First-principles data

At the r²SCAN level, orthorhombic potassium mercury aluminum sulfide (KHg2AlS4) (I222) shows a lowest Γ-point phonon frequency excluding acoustic modes (imaginary reported as negative) of 36.83 cm^-1, a ⟨ε_∞⟩ of 4.894 and a directionally averaged long-wavelength refractive index of 2.212. According to PET-OMAD-S (machine-learned potential), Cd3Pt4Ga (I4/mmm) has a lowest Γ-point phonon frequency excluding acoustic modes (imaginary reported as negative) of 62.61 cm^-1.